Q: What does DFT (PBEsol) give for CsRbPb₂Br₆ in Pmn2₁ (remark: without LO-TO splitting)?
A: The top zone-centre optical mode is 148 cm^-1.

Q: What does optB88-vdW give for 4H-ZnS (+6.75% shear, axes [11̄00] and [112̄0])?
A: The strain energy per atom is 8.910 meV/atom and the shear stress component is 2.099 GPa.

Task: estimate the r2SCAN-L result for Nb₄C₃ in C2/m.
Answer: calculated VBM–CBM gap 0.0 eV

Q: What does DFT (r2SCAN) give for Cs₄RbAgO₂Te in P4/mmm?
A: The effective mass of electrons is 0.53 mₑ.

Task: estimate the SevenNet-l3i5 (machine-learned potential) result for SrIrZn2 in R3m (-4.5% biaxial strain in the (0001) plane) (remark: without LO-TO splitting).
Answer: top zone-centre optical mode 236 cm^-1

Q: What does DFT (PBEsol) give for Mg₂SO in Cmmm?
A: The static dielectric constant is 7.

Task: estimate the LDA (VWN) result for In₂GaTe₂Se in P3̄m1 (ε_biax = -1.5% in the (112̄0) plane).
Answer: calculated VBM–CBM gap 0.0 eV

Task: estimate the PET-OMat-S (machine-learned potential) result for MgAg2GeS4 in P-42m.
Answer: C44 24.83 GPa, Poisson's ratio νH in the Hill approximation 0.349, longitudinal sound speed in the polycrystalline material 4.433 km s⁻¹, isotropic aggregate VS 2.135 km s⁻¹ and Debye temperature from elastic constants 251.7 K

Q: What does WC give for L12 Pt₃Sn in Pm3̄m?
A: The lowest Γ-point phonon frequency excluding acoustic modes (imaginary reported as negative) is 92.62 cm^-1.

Q: What does hybrid DFT (HSE06) give for Ag3Pt5 in Amm2?
A: The heat of formation is 0.0 eV/atom.

Task: estimate the DFT (PBEsol) result for MoAl in Pm-3m.
Answer: near-Fermi-level density of states (DOS, window half-width ≈ 0.2 eV) 1.352 states/eV per atom and Fermi velocity averaged over the Fermi surface 4.426 10⁵ m/s

Q: What does hybrid DFT (HSE06) give for KBr3 in P-1?
A: The average volume per atom is 41 Å³ per atom.

Q: What does DFT (r2SCAN) give for Cs₂Be₂Br₃Cl₃ in P1?
A: The mean nearest-neighbour distance of Br is 2.161 angstrom.

Task: estimate the hybrid DFT (HSE06) result for Ca2C in Fm-3m.
Answer: heat of formation 0.4 eV/atom

Task: estimate the DFT (r2SCAN) result for Li₂CdSnBr₆ in R3 (ε_biax = +1.5% in the (101̄0) plane).
Answer: lowest Γ-point phonon frequency excluding acoustic modes (imaginary reported as negative) 46.73 cm^-1

Task: estimate the MS2 result for CaMg₂NAs in P4/mmm (remark: doubtful: the gap is so narrow that the bands may be inverted).
Answer: effective mass of electrons 0.04 mₑ